Calculated properties

trigonal Pt6Se5STe6 (space group P31m, trigonal) / PBE+D3(BJ) / enthalpy of mixing ΔH_mix from the P-3m1 end members PtSTe and PtSeTe 1.359 meV atom⁻¹